Formula, Case, Functional, Remark, Result
cyclo[CCCHCHCHCH]* → CHCHCHCHCC* on Mo(111), -, rev-vdW-DF2, this method missed its lab check, barrier height from the adsorbed reactant to the transition state 0.65 eV
reaction HI* → H* + I* on Al-terminated θ-CuAl2(001) precovered with 10.9 F per nm², surface cell area 1.46 nm², optB88-vdW//rev-vdW-DF2, "the same calculation in rev-vdW-DF2 missed its lab check on clean surfaces' barriers; the surface itself rearranges; the layer rearranges into a lower form than its reference; the layer has a lower arrangement that the search missed; counts from the reactant's rearranged layer; the top may be too high, as its layer is in a higher form than the reactant's; the search may have missed a lower arrangement of the layer; may include a further rebuilding of the surface; only an estimate, as no saddle converged; the top lies below the separated reactants or products", barrier height from the adsorbed reactant to the transition state -0.05 eV
N(CH3)3(ads) → CH3N(CH2)CH3(ads) + H(ads) on Al-terminated Al3Ti(110), -, rev-vdW-DF2, this method missed its lab check, "barrier height from the adsorbed reactant to the transition state 1.57 eV; transition-state level on the energy profile, with the gas-phase reactant as zero 0.53 eV"
the reaction H2O* → OH* + H* on Ni-terminated δ-Ni2Si(100) (axes b < a < c), -, RPBE//rev-vdW-DF2, -, "barrier height from the adsorbed reactant to the transition state 1.16 eV; transition-state level on the energy profile, with the gas-phase reactant as zero 0.83 eV"
decomposition of surface-bound CH3NCH to surface-bound CH3NC and hydrogen adatom on Rh(111), -, rev-vdW-DF2, this method missed its lab check, barrier height from the adsorbed reactant to the transition state 0.77 eV
decomposition of surface-bound N(CH3)3 to surface-bound CH3N(CH2)CH3 and hydrogen adatom on Ni(111), -, RPBE//rev-vdW-DF2, -, "barrier height from the adsorbed reactant to the transition state 1.01 eV; transition-state level on the energy profile, with the gas-phase reactant as zero 1.01 eV"
acac* → CH3C(O)CHC(CH2)O* + H* step on the Ni/Si-terminated (111) facet of NiSi, acac: acetylacetonate, RPBE//rev-vdW-DF2, -, barrier height from the adsorbed reactant to the transition state 0.84 eV
RuH* dissociation to Ru* and H* on the Al-terminated RuAl(100) surface, -, r2SCAN+rVV10//rev-vdW-DF2, the same calculation in rev-vdW-DF2 missed its lab check, barrier height from the adsorbed reactant to the transition state 0.80 eV
splitting of chemisorbed SiCl3I into adsorbed SiCl3 and an iodine adatom on Si-terminated WSi2(112) with the tetragonal structure, -, RPBE//rev-vdW-DF2, "the reactant is unbound in this method, so this means little", barrier height from the adsorbed reactant to the transition state 0.56 eV
splitting of chemisorbed SiH2Cl into adsorbed SiH2 and a chlorine adatom on Si-terminated MoSi2(112) with the tetragonal structure, -, rev-vdW-DF2, this method missed its lab check; the saddle is mainly another motion than the bond's breaking, barrier height from the adsorbed reactant to the transition state 0.72 eV
"surface reaction HN(CH3)2_ads → N(CH3)2_ads + H_ads on IrAl(110), Al/Ir termination", -, r2SCAN+rVV10//rev-vdW-DF2, the same calculation in rev-vdW-DF2 missed its lab check, "barrier height from the adsorbed reactant to the transition state 1.02 eV; transition-state level on the energy profile, with the gas-phase reactant as zero -0.27 eV"
reaction tmm* → CH2CCH2* + CH2* on Cu(111), tmm: trimethylenemethane, optB88-vdW//rev-vdW-DF2, the same calculation in rev-vdW-DF2 missed its lab check; the saddle has no imaginary mode on a rigid slab, barrier height from the adsorbed reactant to the transition state 2.10 eV
CH3CH2CH3_ad → CH3CH2CH2_ad + H_ad on Al-terminated γ-TiAl (110), -, r2SCAN+rVV10//rev-vdW-DF2, the same calculation in rev-vdW-DF2 missed its lab check; the slab's lower magnetic state isn't used, "barrier height from the adsorbed reactant to the transition state 1.52 eV; transition-state level on the energy profile, with the gas-phase reactant as zero 1.26 eV"
reaction Rh(CH3NC(CH2)NCH3)(CO)2* → Rh(CO)2* + CH3NC(CH2)NCH3* on Si-terminated MnP-type RhSi(011) (axes b < a < c), -, rev-vdW-DF2, this method missed its lab check, barrier height from the adsorbed reactant to the transition state 0.32 eV
SiF2N(CH3)2* → N(CH3)2* + SiF2* on Si-terminated C54-TiSi2(111), -, optB88-vdW//rev-vdW-DF2, the same calculation in rev-vdW-DF2 missed its lab check, barrier height from the adsorbed reactant to the transition state 0.83 eV
the reaction N2* → 2 N* on Ru(10-11), -, optB88-vdW//rev-vdW-DF2, the same calculation in rev-vdW-DF2 missed its lab check, "barrier height from the adsorbed reactant to the transition state 0.85 eV; transition-state level on the energy profile, with the gas-phase reactant as zero 0.02 eV"
rearrangement of surface-bound C6 from its cyclic to its open-chain isomer on the Si-terminated (111) facet of NiSi2, "chain-C6: a chain of bare carbon atoms, ring-C6: a ring of bare carbon atoms", r2SCAN+rVV10//rev-vdW-DF2, the same calculation in rev-vdW-DF2 missed its lab check; the surface itself rearranges, barrier height from the adsorbed reactant to the transition state 0.54 eV
the reaction Co(EtCp)2* → Co(cyclo[C(CHCH3)CHCHCHCH])(EtCp)* + H* on Al/Co-terminated CoAl(110) precovered with 1.9 CH3CH(CH2)CH3 per nm², 1.6 nm² cell, optB88-vdW//rev-vdW-DF2, the same calculation in rev-vdW-DF2 missed its lab check on clean surfaces' barriers; the program warned about an electronic state, "barrier height from the adsorbed reactant to the transition state 0.88 eV; change in apparent activation energy relative to the clean surface, both measured from the gas phase 0.24 eV"
dissociation of adsorbed cyclo[C(CHCH3)CHCHCHCH] into cyclo[C(CHCH2)CHCHCHCH]* and H* on Ir(111), -, r2SCAN+rVV10//rev-vdW-DF2, the same calculation in rev-vdW-DF2 missed its lab check, "barrier height from the adsorbed reactant to the transition state 0.67 eV; transition-state level on the energy profile, with the gas-phase reactant as zero -3.59 eV"
"CHOH* → CH* + OH* on TaN(10-11) (ε phase, N-term.)", -, RPBE//rev-vdW-DF2, -, barrier height from the adsorbed reactant to the transition state 0.01 eV
dissociation of adsorbed MoO2Br2 into adsorbed MoOBr2 and O on Mo/N-terminated β-Mo2N(001), -, rev-vdW-DF2, this method missed its lab check; it probably has a faster way to split; further bonds break past the saddle, "barrier height from the adsorbed reactant to the transition state 1.61 eV; transition-state level on the energy profile, with the gas-phase reactant as zero -3.90 eV"
"surface reaction CNH_ads → CN_ads + H_ads on CoSi(100), Co/Si termination", -, rev-vdW-DF2, this method missed its lab check, barrier height from the adsorbed reactant to the transition state 1.09 eV
the reaction SiH3I* → SiH2I* + H* on Si-terminated PtSi(011) (axes b < a < c), -, optB88-vdW//rev-vdW-DF2, the same calculation in rev-vdW-DF2 missed its lab check, "barrier height from the adsorbed reactant to the transition state 0.42 eV; transition-state level on the energy profile, with the gas-phase reactant as zero -0.11 eV"
elementary step Ti(HBr)NBr* → TiNBr* + HBr* on TiN(100) with mixed N/Ti termination, -, rev-vdW-DF2, "this method missed its lab check; freeing the products takes more than this barrier; the barrier may be far too high, as the path may not begin at the reactant's lowest pose; only an estimate, as no saddle converged; a reactant or product has no intact minimum", barrier height from the adsorbed reactant to the transition state 0.25 eV
"surface reaction CHNH_ads → CNH_ads + H_ads on Ti5Si3(0001), Si/Ti termination", -, optB88-vdW//rev-vdW-DF2, "the same calculation in rev-vdW-DF2 missed its lab check; the program warned about an electronic state; the barrier may be too low, as DFT didn't follow the whole path", barrier height from the adsorbed reactant to the transition state 1.14 eV
dissociation of adsorbed CH2NH2 into adsorbed CH2 and NH2 on the Al-terminated Al3Ta(110) surface, -, r2SCAN+rVV10//rev-vdW-DF2, the same calculation in rev-vdW-DF2 missed its lab check, barrier height from the adsorbed reactant to the transition state 1.68 eV
MoO2Br(ads) → MoOBr(ads) + O(ads) on Si-terminated Mo3Si(110), -, r2SCAN+rVV10//rev-vdW-DF2, the same calculation in rev-vdW-DF2 missed its lab check, barrier height from the adsorbed reactant to the transition state 0.81 eV
decomposition of surface-bound NH2 to surface-bound NH and hydrogen adatom on Co(0001), -, optB88-vdW//rev-vdW-DF2, the same calculation in rev-vdW-DF2 missed its lab check, barrier height from the adsorbed reactant to the transition state 0.76 eV
"surface reaction N(CH3)3_ads → CH3N(CH2)CH3_ads + H_ads on Al3Sc(111), Al/Sc termination", -, RPBE//rev-vdW-DF2, -, "barrier height from the adsorbed reactant to the transition state 1.42 eV; transition-state level on the energy profile, with the gas-phase reactant as zero 1.20 eV"
CHOH* → CH* + OH* reaction on silicon-terminated IrSi(011) (axes b < a < c), -, rev-vdW-DF2, this method missed its lab check, barrier height from the adsorbed reactant to the transition state 0.08 eV
the reaction SiI3CH3* → CH3* + SiI3* on Si-terminated TiSi(210) (axes b < c < a), -, r2SCAN+rVV10//rev-vdW-DF2, "the same calculation in rev-vdW-DF2 missed its lab check; an adsorbate has partly split; only an estimate, as no saddle converged; further bonds break past the saddle", barrier height from the adsorbed reactant to the transition state 1.49 eV
Al(CH3)2Cl* dissociation to Al(CH3)Cl* and CH3* on Al–Ni-terminated NiAl(110) with an adlayer of 12.8 Al atoms nm⁻², surface cell area 0.94 nm², RPBE//rev-vdW-DF2, -, "barrier height from the adsorbed reactant to the transition state 0.10 eV; transition-state level on the energy profile, with the gas-phase reactant as zero -0.39 eV; change in apparent activation energy relative to the clean surface, both measured from the gas phase -0.45 eV"